We ran DFT-r2SCAN on monoclinic Lu₂Fe₄GeSiC₂ in No. 8 and found that its ρ is 8.57 g/cc, its energy relative to the most stable decomposition products is 357 meV atom⁻¹, its E_coh per atom is 5.17 eV atom⁻¹ and its DOS at the Fermi level is 0.54 per eV per atom. When monoclinic BaYCuO₃ in No. 14 is calculated with DFT-r2SCAN, the ρ is 5.21 g/cc, the energy relative to the most stable decomposition products is 75 meV atom⁻¹ and the E_coh per atom is 5.73 eV atom⁻¹. We ran r2SCAN+U on NiHf2O6 in P212121 and found that its ρ is 8.91 g/cc and its energy relative to the most stable decomposition products is 116 meV atom⁻¹. We ran DFT-r2SCAN on Th2SnO2 in I4/mmm and found that its ρ is 9.82 g/cc, its E_coh per atom is 6.93 eV atom⁻¹ and its DOS at the Fermi level is 0.131 per eV per atom.